First-principles data

CsHS2O6F2 [C2/c] by DFT-r2SCAN -> n(Cs 5p) per atom summed over filled states 6.0, centre of gravity of the occupied Cs 5p states with respect to the top of the valence band -4.79 eV, n(H 1s) per atom summed over filled states 0.4, centre of gravity of the occupied H 1s states with respect to the top of the valence band -8.73 eV, n(S 3p) per atom summed over filled states 1.3, centre of gravity of the occupied S 3p states with respect to the top of the valence band -5.94 eV
Mg3In2Bi [P4/mmm] by DFT-r2SCAN -> energy width ΔE of the hyperbolic window 0.00 eV, average interband dielectric loss factor ε″ over the 800–2500 nm band 37
Cu<sub>2</sub>PtPd<sub>9</sub> [P4/mmm, #123] by DFT-r2SCAN -> Curie transition temperature 95 K, magnetic ordering temperature in the mean-field approximation 131 K, Curie-Weiss temperature θ<sub>CW</sub> 131 K, energy span of the magnon dispersion 334 meV
Bi<sub>2</sub>IrMg<sub>6</sub> [Immm, #71] by r2SCAN+rVV10 -> first-neighbor distance r(Mg–Ir) 2.59 angstrom, first-neighbor distance r(Mg–Bi) 2.99 angstrom
Pu<sub>2</sub>LaBa<sub>3</sub>O<sub>9</sub> [P3m1, #156] by r2SCAN+U -> E_above_hull 61 meV per atom, mass density 7.37 g/cc
GeSbSe [Pnna, #52] by r2SCAN+rVV10 -> hole effective mass along the a axis 1.0 m_e, c-axis hole mass m<sub>h</sub>,c 1.2 m_e, effective hole mass parallel to b 1.3 m_e
Ac<sub>3</sub>YK<sub>4</sub>O<sub>8</sub> [R-3m, #166] by DFT-r2SCAN -> electron density-of-states effective mass 0.44 m_e, effective density of states in the conduction band at 300 K 7.3e+18 per cm³, energy difference between the first and second conduction bands 0.22 eV, effective mass of holes 1.7 m_e, valence band DOS mass 3.1 m_e, N<sub>V</sub> (300 K) 1.4e+20 per cm³
W<sub>3</sub>BaO<sub>9</sub> [Pmma, #51] by r2SCAN+U -> first-neighbor distance r(W–O) 1.84 angstrom, first-neighbor distance r(Ba–O) 2.71 angstrom
C<sub>10</sub>H<sub>12</sub>N<sub>2</sub>O<sub>4</sub>S [P-1, #2] by r2SCAN+rVV10 shifted to the HSE06 gap -> long-wavelength refractive index 1.80, high-frequency relative permittivity 3.24, real refractive index (589 nm) 1.87, optical birefringence (λ → ∞) 0.396, Δn at 589 nm 0.488, Abbe number V<sub>d</sub> 14
Al<sub>12</sub>Mg<sub>16</sub>Ge [R3m, #160] by DFT-r2SCAN -> n(Al 3p) per atom summed over filled states 3.0, barycentre of the filled part of the Al 3p band referenced to the Fermi energy -3.32 eV, n(Ge 4s) per atom summed over filled states 1.7, barycentre of the filled part of the Ge 4s band referenced to the Fermi energy -7.73 eV, n(Ge 4p) per atom summed over filled states 3.0, barycentre of the filled part of the Ge 4p band referenced to the Fermi energy -3.36 eV
KCoBr4 [Fddd] by r2SCAN+U+rVV10 -> electric field gradient V<sub>zz</sub> at K -0.74 ×10²¹ V/m², K-site field-gradient asymmetry parameter 0.76, magnitude of C<sub>Q</sub>(K) 1.08 MHz, highest K NQR frequency 0.588 MHz, electric field gradient V<sub>zz</sub> at Co 14.8 ×10²¹ V/m², Co-site field-gradient asymmetry parameter 0.50
CsKH4 [P1] by DFT-r2SCAN -> E_above_hull 47 meV per atom, E<sub>coh</sub> 1.95 eV/atom, mass density 2.22 g/cc
In<sub>4</sub>CoSr [Pmma, #51] by DFT-r2SCAN -> C44 44.0 GPa, C55 30.5 GPa, C66 43.6 GPa
MgCoO<sub>5</sub>P [P-1, #2] by r2SCAN+U -> modulus of rigidity (G) 68.4 GPa, Young's modulus (Y) 174 GPa, Poisson's ratio ν 0.28, mass density 3.71 g/cc, bulk modulus B 127 GPa, A^U 0.46
C<sub>2</sub>H<sub>5</sub>LiS [P2<sub>1</sub>/c, #14] by r2SCAN+rVV10 -> E_above_hull 265 meV per atom, E<sub>coh</sub> 3.70 eV/atom, mass density 1.18 g/cc
Sc5AgZn4 [P4/mmm] by DFT-r2SCAN -> average interband dielectric loss factor ε″ over the 800–2500 nm band 18